| compound | space group | theory | remark | result |
|---|---|---|---|---|
| PbS(111) covered by rhombohedral Ga2O3(0001) | - | r2SCAN+rVV10 | - | ideal work of separation 0.995 J m⁻²; shortest interatomic distance across the interface 2.25 Å; interface dipole 0.0408 eV |
| Ta2Nb2P3S | P-6m2 | r²SCAN | - | incompressibility 200 GPa |
| LaSi2 on GaP(001) | - | r2SCAN with HSE06 band edges | this method failed a lab check: a barrier's change between two contacts on one III–V crystal; this method failed a lab check: a barrier's change between two nitrides or other such compounds on Si or Ge | barrier height Φ_Bn 1.44 eV; barrier height Φ_Bp 0.793 eV |
| MgO2H2(0001) on an Ar(111) substrate | - | r2SCAN+rVV10 with HSE06 band edges | - | valence-band offset (MgO2H2 minus Ar) 5.34 eV; conduction-band offset (MgO2H2 minus Ar) 1.47 eV |
| protactinium silicide (Pa2Si) | P6_222 | r²SCAN | - | net spin moment 0.0 Bohr magnetons per atom |
| R-3m BaGeF6(11-20) on R-3m CuInO2(01-12) | - | r2SCAN+rVV10 | - | ideal work of separation 0.749 J m⁻²; shortest interatomic distance across the interface 2.30 Å; interface dipole 0.0688 eV |
| tetragonal ZrO2(101) on a NiBr2(0001) substrate | - | r2SCAN+rVV10 with HSE06 band edges | - | valence-band offset (ZrO2 minus NiBr2) -0.618 eV; conduction-band offset (ZrO2 minus NiBr2) 1.79 eV |
| beryllium zinc phosphide (BeZn2P2) | P1 | an optimally tuned hybrid (PBE-based) | - | tuned amount of Fock exchange in the short range 24.8 %; Wannier spread Ω of the orbital used for tuning 2.71 Å² |
| P3121 Te(10-10) on Fm-3m ZrO2(110) | - | r2SCAN+rVV10 | - | ideal work of separation 0.487 J m⁻²; shortest interatomic distance across the interface 2.43 Å; interface dipole 0.233 eV |
| LaPd on a-HfO2 | - | r²SCAN | a learned potential made the glass | vacuum work function of the electrode cleaved from the insulator 2.60 eV; unrelaxed work of adhesion 2.83 J m⁻² |
| YFeO3(001) covered by CaF2(110), fit 2 | - | r2SCAN+rVV10 | - | ideal work of separation 1.25 J m⁻²; shortest interatomic distance across the interface 2.23 Å; interface dipole -1.46 eV |
| Fm-3m MgSe(100) on R-3m La2GeI2(0001) | - | r2SCAN+rVV10 with HSE06 band edges | - | valence-band offset (MgSe minus La2GeI2) -0.275 eV; conduction-band offset (MgSe minus La2GeI2) 1.63 eV |
| interface of InAs with GaAs0.0625Sb0.9375, strained to InAs (001) | - | HSE06 + SOC | - | conduction-band offset (GaAs0.0625Sb0.9375 minus InAs) 0.802 eV; valence-band offset (InAs minus GaAs0.0625Sb0.9375) -0.555 eV; calculated bandgap of InAs 0.300 eV; calculated bandgap of GaAs0.0625Sb0.9375 0.548 eV |
| Fe(111)/BAs(111)B, fit 2 | - | r2SCAN+rVV10 with HSE06 band edges | this method failed a lab check: a barrier's change between two metals on one substrate | barrier height Φ_Bn 1.55 eV; barrier height Φ_Bp 0.207 eV |
| intermetallic Ti3In | Pm-3n | r²SCAN | - | mass density 5.94 g/cm³; E_hull (compound itself excluded from the hull) 18 meV/atom; energy of cohesion 4.29 eV/atom; DOS at E_F 1.12 per eV per atom |
| tetragonal ZrO2(100) covered by Pd3Te2(010), fit 2 | - | r2SCAN+rVV10 | - | shortest interatomic distance across the interface 2.34 Å; interface dipole 0.676 eV |
| yttrium rhenium silicide (YRe4Si2) | P4_2/mnm | r²SCAN | - | formation energy -0.5 eV/atom |
| MoO3(100) on a V2O5(001) substrate | - | r2SCAN+rVV10 with HSE06 band edges | - | valence-band offset (MoO3 minus V2O5) 0.299 eV; conduction-band offset (MoO3 minus V2O5) 0.669 eV |
| Li3TeO3(OH) homobilayer | - | r2SCAN+rVV10 | - | W_sep 0.307 J m⁻²; tangential stiffness 38.4 GPa/nm; interlayer gap d_gap (nucleus to nucleus) 0.529 Å |
| R-3m CuCrO2(1-102) on Fm-3m ZrO2(110) | - | r2SCAN+rVV10 | - | ideal work of separation 1.34 J m⁻²; shortest interatomic distance across the interface 1.89 Å; interface dipole 1.00 eV |
| GeF2(101) covered by Cu(111) | - | r2SCAN+rVV10 | this method failed a lab check: work of separation | ideal work of separation 0.666 J m⁻² |
| NaF(100) on a monoclinic HfO2(11-1) substrate | - | r2SCAN+rVV10 with HSE06 band edges | - | valence-band offset (NaF minus HfO2) -2.78 eV; conduction-band offset (NaF minus HfO2) 0.391 eV |
| InVO4(010) covered by ZrS2(0001) | - | r2SCAN+rVV10 | - | ideal work of separation 0.392 J m⁻²; shortest interatomic distance across the interface 2.12 Å; interface dipole -0.363 eV |
| calcium pyroantimonate | Imma | r²SCAN | - | mass density 5.17 g/cm³; E_hull (compound itself excluded from the hull) -81 meV/atom; energy of cohesion 5.01 eV/atom |